Task: estimate the ωB97M-V/SMD//B3LYP-D4 result for the aqueous cleavage of the Si-C bond of Si(OH)2F-CH2SiH3 (a cluster model of SiC or SiCO) by water (helped by NH3) (explicit solvation by 3 further H2O, 1 mol dm⁻³ etchant, by an associative mechanism) (remark: this method missed its lab check).
Answer: effective activation Gibbs energy at 25 °C (maximum rise above the lowest preceding minimum, reactants included) 127.7 kJ/mol, log10 k (Eyring, per bond, k in s⁻¹, 25 °C, 1 M etchant) -9.6 and log_10 of the per-bond second-order Eyring rate constant (M⁻¹ s⁻¹) at 25 °C in the dilute limit -9.6

Q: What does RPBE give for magnesium at the Σ5 (001) twist grain boundary in face-centered cubic iridium (solute concentration at the boundary of 1 atom/0.74 nm²) (remark: the same calculation in r2SCAN missed its lab check)?
A: The energy change on moving the solute from a substitutional site in bulk Ir to the most stable segregation site is -0.53 eV.

Q: What does DLPNO-CCSD(T)/CBS//B3LYP-D4 plus ωB97M-V/SMD solvation give for aqueous Si–Si hydrolysis of the silicon model cluster Si(SiH3)F2–SiH3 (2 additional explicit water molecules, pure water, associative mechanism) (remark: this method missed its lab check)?
A: The effective activation Gibbs energy at 25 °C (maximum rise above the lowest preceding minimum, reactants included) is 107.1 kJ/mol and the log₁₀(k_TST/s⁻¹) per bond (pure H₂O, 25 °C) is -6.0.

Q: What does PBE0-D3(BJ)//ωB97X-D3(BJ) give for the gas-phase ion-pair formation e⁻ + GeCl3(NMe2) → GeCl3⁻ + NMe2⁺ (rearranged) + e⁻ (remark: not checked against measurements)?
A: The thermochemical threshold Eth(0 K) is 5.06 eV.

Task: estimate the transition-state theory with Eckart tunneling on PBE0-D3(BJ)//ωB97X-D3(BJ) result for the gas-phase ligand exchange Ti(CH3)Cl3 + AlH(CH3)2 → TiHCl3 + Al(CH3)3 (remark: not checked against measurements; overstated, as the saddle lies below the reactants).
Answer: decadic logarithm of the reaction rate constant in cm³ per molecule per second at 100 °C in the high-pressure limit -14.0, decadic logarithm of the reaction rate constant in cm³ per molecule per second at 200 °C in the high-pressure limit -14.3, decadic logarithm of the reaction rate constant in cm³ per molecule per second at 300 °C in the high-pressure limit -14.5 and decadic logarithm of the reaction rate constant in cm³ per molecule per second at 400 °C in the high-pressure limit -14.6

Q: What does r2SCAN molecular dynamics give for one impact of a neutral 15 eV Ar atom on clean Si(100)-p(2×2) asymmetric-dimer surface after addition of 10.2 Cl/nm² (normal incidence, impact parameter 1.55 Å to Cl (0.7 Å below the top) and 1.81 Å to another Cl (1.9 Å below the top), slab at 0 K) (remark: one trajectory, not a mean)?
A: The max. Ar depth relative to the highest host atom (positive below, negative above) is 2.97 angstrom, the distance of closest approach between the projectile and any Cl atom is 2.07 angstrom and the distance of closest approach between the projectile and any Si atom is 2.64 angstrom.

Q: What does r2SCAN-D4/SMD//B3LYP-D4 give for the aqueous cleavage of the Sn-O bond of Sn(OH)3-OGa(OH)2(H2O) (a cluster model of an oxide of In, Ga, Zn or Sn, such as IGZO or ITO) by H2O2 (keeping its O-O bond) (microsolvated by 3 extra waters, 1 mol/L etchant, metal binds the entering ligand first) (remark: this method missed its lab check; includes the metal's uptake of water; the metal may hold too few waters; forms with a further bridge, which can be much lower, were left out)?
A: The Gibbs free energy of the product complex relative to the separated reactants at 25 °C is -59.9 kJ/mol.

Task: estimate the rev-vdW-DF2 result for gaseous Fe(C12H20P)2 (C12H20P has SMILES CCc1[p-]c(CC)c(CC)c1CC) (from the C2/c polymorph, 4 formula units per primitive cell).
Answer: dipole moment μ 0.24 D, average Fe-P bond distance 2.293 angstrom and average Fe-C bond distance 2.068 angstrom

Q: What does binary-encounter-Bethe (BEB) theory on G0W0 levels//ωB97X-D3(BJ) give for gaseous POBr2 (name: dibromooxophosphorus) (remark: not checked against measurements)?
A: The ionization rate constant Kiz for Maxwellian electrons at Te = 2 eV is 2.8e-16 m³/s, the ionization rate constant Kiz for Maxwellian electrons at Te = 3 eV is 2.5e-15 m³/s, the ionization rate constant Kiz for Maxwellian electrons at Te = 5 eV is 1.7e-14 m³/s and the ionization rate constant Kiz for Maxwellian electrons at Te = 10 eV is 9e-14 m³/s.

Task: estimate the LAK ΔSCF on r2SCAN geometries result for the nearest metal to an H on metal at interstitial H (charge -1) in amorphous oxide with a metal composition of In:Ga:Zn = 2:3:1 (remark: not checked against measurements; a learned potential made the glass; most sites include a lasting rearrangement of the glass; most sites probably have a lower form).
Answer: 1σ of the Ga 2p CLS (N = 15 sites with Ga as that atom) 0.26 eV

Task: estimate the ωB97X-D3(BJ) result for the reactant complex of the gas-phase ligand exchange GaH2(CH3) + AlH3 → GaH3 + AlH2(CH3) (singlet).
Answer: entropy change from the isolated reactants at 298 K and 1 bar -150.0 J/(mol K), bond length d_Ga–Al of the additional bond between the two reacting species 2.58 angstrom, Ga-Al Mayer bond order (extra bond between the reactants) 0.36, bond length d_H–Al of the additional bond between the two reacting species 1.73 angstrom, H-Al Mayer bond order (extra bond between the reactants) 0.50 and Hirshfeld fragment charge (first reactant) 0.04 e

Q: What does DFT-r2SCAN give for a Ga atom (bonded to 4 O at 1.81 to 1.88 Å) (the lower in coupling of 2 such) in amorphous Ga-Zn mixed oxide with a molar Ga-to-Zn ratio of 1:2 (melt-quench model no. 6, without defects) (remark: such values missed their lab check; a learned potential made the glass; the sign means little, as η is near 1)?
A: The ⁷¹Ga C_Q is 12.6 MHz and the asymmetry parameter η of the electric field gradient tensor is 0.93.

Task: estimate the DFT-r2SCAN result for an In atom (bonded to 5 O; to 6 O without the defect; 2.74 Å from the defect) at an O vacancy holding one H (charge +1; as H on metal; the missing O was bonded to 4 In and 1 Zn; nearest metals Zn at 2.1 Å, In at 2.3 Å, In at 2.3 Å, In at 2.5 Å and In at 2.7 Å) in amorphous In-Zn mixed oxide with a molar In-to-Zn ratio of 2:1 (remark: not checked against measurements; a learned potential made the glass; without the cell's charged background, about 0.2 eV higher per unit of positive charge; with the core hole its sign may differ).
Answer: initial-state In 1s binding energy relative to the average for indium in the defect-free film 0.16 eV and initial-state contribution to the In 1s binding energy shift, referenced to the same atom with no defect present 0.23 eV

Q: What does RPBE give for grain-boundary La in bcc Mo, S3 (111)[1-10] symmetric tilt boundary (solute concentration at the boundary of 1 atom/0.69 nm²) (remark: only its sign in r2SCAN was checked against measurements)?
A: The ΔW_sep per solute atom (Rice-Wang), as-cleaved solute site, negative for embrittlement is -1.17 eV.

Task: estimate the DD-RSH-CAM result for cerium substituting for scandium in monoclinic ordered Sc0.125Al0.875N (Cm) (chemically ordered alloy) (remark: a further charge may be stable; not checked against measurements).
Answer: highest stable charge q 1 e and lowest charge state that is stable 0.00 e

Task: estimate the DFT-r2SCAN result for Hf migration by the vacancy mechanism in W (Pm-3n) (on W's site, paired with a vacancy of W) (remark: this method missed its lab check on differences between solutes).
Answer: intrinsic diffusion activation energy (equilibrium vacancies) 6.94 eV and extrinsic diffusion activation energy (fixed vacancy concentration) 3.18 eV

Q: What does rev-vdW-DF2 give for nitrogen adatom on NH-precovered rhodium (211) (9.4 × 10¹⁴ NH per cm²) (simulation cell of 1.07 nm² in the surface plane) (remark: the layer rearranges into a higher form than its reference, and a lower one may exist)?
A: The net charge of the adsorbed species by Bader analysis is -0.71 e, the work-function difference between the surface with and without the adsorbate is 0.26 eV and the wavenumber of the stiffest harmonic adsorbate mode is 585 cm^-1.

Task: estimate the HSE06 on r2SCAN geometries result for an O atom (bonded to 1 In and 2 Ga; 2.55 Å from the defect) at an O vacancy with one H 3.6 Å away (charge -1; as H on metal; the missing O was bonded to 3 In; the metals nearest to the vacant site are Ga at 1.7 Å, In at 1.7 Å, In at 2.3 Å, In at 3.1 Å and In at 3.1 Å) in amorphous In-Ga-Zn oxide (In:Ga:Zn = 3:1:1) (remark: such values missed their lab check; a learned potential made the glass; it may ionize in a larger cell; metals trap two of the electrons, and in HSE06 such forms are almost never as stable as charge +1).
Answer: nuclear quadrupole coupling constant C_Q of ¹⁷O 5.12 MHz

Q: What does DFT-r2SCAN give for a Zn atom (bonded to 4 O; 4.00 Å from the defect) at an O vacancy (charge 0; the missing O was bonded to 4 Zn; nearest metals Zn at 1.5 Å, Zn at 1.6 Å, Zn at 1.7 Å, Zn at 2.9 Å and Zn at 3.2 Å) in amorphous In-Ga-Zn oxide (In:Ga:Zn = 5:1:6) (remark: such values missed their lab check; a learned potential made the glass; the sign means little, as η is near 1)?
A: The ⁶⁷Zn quadrupolar coupling constant C_Q is 21.7 MHz and the asymmetry parameter η of the electric field gradient tensor is 0.97.

Q: What does rev-vdW-DF2 give for Al(C2H5)3 adsorbed on Al-terminated θ-CuAl2(001) precovered with 1.1 hexafluoroacetylacetonate groups per square nanometre (1.83 nm² cell, hfac: hexafluoroacetylacetonate) (remark: this method missed its lab check on clean surfaces; the surface itself rearranges; the clean surface's cell may differ in width)?
A: The adsorption energy relative to that on the clean surface (positive = destabilized) is -0.17 eV.

Task: estimate the PBEsol on HSE06 geometries result for a complex of carbon substituting for oxygen and silicon substituting for hafnium in ordered Hf0.5Zr0.5O2 (Pc) (polar orthorhombic phase, Hf and Zr in alternate (001) planes, charge +1, spin 1/2, on the O site with 2 Hf and 1 Zr at a mean 2.11 Å, about C1 symmetry, nucleus: Zr with 7 O at 2.09 to 2.26 Å, 3.12 Å from the atom with the most spin) (remark: the isotropic part lacks core polarization).
Answer: anisotropic component (A∥ − A_iso)/2 of the ⁹¹Zr hyperfine tensor -2.08 MHz

Q: What does DFT-r2SCAN give for a Si vacancy with added 4 H near the interface of HfSiO4 on Si(001) (3.1 Å into the Si from interface 1, the upper (001) face of Si against HfSiO4) (remark: one site in one model; shallow levels aren't counted)?
A: The thermodynamically stable charge state across the entire band gap of Si is 0.00 e.

Task: estimate the r2SCAN-D4//ωB97X-D3(BJ) result for gaseous NbCl4(NEtMe) (name: tetrachloro(ethylmethylamido)niobium) (remark: not checked against measurements).
Answer: vertical IP 9.22 eV, vertical electron affinity EA_v 1.93 eV, adiabatic electron affinity (AEA) 2.38 eV and vertical electron detachment energy of the anion 2.59 eV

Q: What does RPBE//rev-vdW-DF2 give for the reaction SiFI2* → SiI2* + F* on Mo/Si-terminated tetragonal MoSi2(110)?
A: The activation energy from the adsorbed reactant is 1.33 eV.

Task: estimate the r2SCAN+rVV10 result for the reaction Ge-O + HBr → Ge-Br + H-O of one molecule with one Ge-O bond in GeO2 (amorphous) (product state for one 1.75 Å Ge–O bond chosen for a low-energy transition state, attacked Ge bonded to 4 O, leaving O bonded to 2 Ge with a bond angle of 127°) (remark: a learned potential made the glass).
Answer: separation between the Ge under attack and the departing O 2.92 angstrom, Ge···Br separation of the attacked centre and the guest molecule's Br 2.27 angstrom, d(Br_molecule–H_transferred) 3.20 angstrom and distance of the transferred hydrogen atom from the leaving oxygen atom 0.98 angstrom

Q: What does r2SCAN molecular dynamics give for the recoil ejection of SiO from the surface of Si0.5Ge0.5(100)-(2×1), with one H on each dimer atom, then modified (added O: 13.1 per nm²) (kick along the outward normal to the group SiO as a whole with ligands that it shared with its neighbours, which has 3 Si-O and 1 O-Si bonds to the surface and whose Si lies 4.83 Å below the highest atom, 1.22 nm² cell at 0 K, one trajectory after a recoil of 22.4 eV)?
A: The potential energy gain after 5.53 fs is 3.43 eV, the potential energy gain after 11.58 fs is 8.57 eV, the potential energy gain after 18.76 fs is 11.69 eV, the potential energy gain after 28.63 fs is 12.54 eV, the potential energy gain after 38.99 fs is 13.16 eV and the potential energy gain after 50.54 fs is 14.06 eV.

Task: estimate the LC-ωPBE-D3(BJ)/SMD//B3LYP-D4 result for the aqueous cleavage of the Si-N bond of Si(NH2)2(OH)-N(SiH3)2 (a cluster model of silicon nitride) by HF2⁻ with NH4⁺ (3 further explicit waters, etchant at 1 mol/L, its parts already together, associative path) (remark: this method missed its lab check; the change with temperature is unreliable; probably overstates the barrier, as another protonated group would leave first; another path, with a much lower barrier, may be taken instead; ωB97M-V's Si-N barriers are far below those from measured etch rates).
Answer: base-10 logarithm of the per-bond Eyring rate in s⁻¹ at 80 °C and a pre-associated etchant concentration of 1 mol L⁻¹ 0.8

Q: What does rev-vdW-DF2 give for RuF4 on Al/Ru-terminated RuAl(110) (remark: some starts fell apart, so it may be short-lived)?
A: The shortest bond between an Ru atom of the adsorbate and an Ru atom of the surface is 2.30 angstrom, the smallest bond length between Ru of the adsorbate and Al of the surface is 3.15 angstrom, the smallest bond length between F of the adsorbate and Al of the surface is 1.85 angstrom and the r(Ru–F) within the adsorbate is 2.09 angstrom.

Q: What does r2SCAN+rVV10 on r2SCAN geometries give for one impact of a neutral 25 eV Ar atom on GaN(0001) with three Cl for every four top Ga atoms (perpendicular incidence, aimed 0.1 Å off the highest Ga atom, path 1.78 Å from Cl (1.8 Å above the top) and 1.85 Å from Cl (1.8 Å above the top), substrate at 0 K, at maximum force on the projectile) (remark: not checked against measurements; one trajectory, not a mean)?
A: The relative potential energy (reference: substrate at rest, projectile far from the surface) is 10.62 eV.

Q: What does RPBE on r2SCAN geometries give for zinc substituting for nickel in orthorhombic dinickel silicide (Ni2Si) (Pnma) (lowest-energy inequivalent site, rich limits bounded by the elemental phases or spontaneous vacancy formation, competing compounds not considered) (remark: not checked against measurements)?
A: The solution energy of Zn under Ni-rich conditions, relative to bulk Zn is 1.25 eV and the solution energy of Zn under Si-rich conditions, relative to bulk Zn is 0.48 eV.

Task: estimate the DFT-PBEsol result for the type-B ledge (close-packed, with a triangular microfacet as its riser) on the (111)-oriented surface of cubic nickel (Ni) (Fm-3m) (obtained from the unreconstructed stepped (553) surface with single-layer steps and 9.2 Å terraces) (remark: such dipoles came out smaller than the few measured ones).
Answer: step-induced dipole moment μ per edge repeat (μ > 0 lowers the work function) 0.165 D

Task: estimate the HSE06 ΔSCF result for a Si atom (bonded to 1 H at 1.60 Å, 1 O at 1.61 Å and 2 Si at 2.34 to 2.38 Å; bonded to the added H; 1.0 Å into the Si from the interface) at interstitial H (charge +1; 1.3 Å into the Si from the interface) in a stack of SiO2 on Si(110) (remark: atoms' shifts narrowly missed their lab check; one small model of the interface; the frozen core made Si's shifts 12% too large in test molecules).
Answer: change in the same atom's Si 2p binding energy on introducing the defect 1.38 eV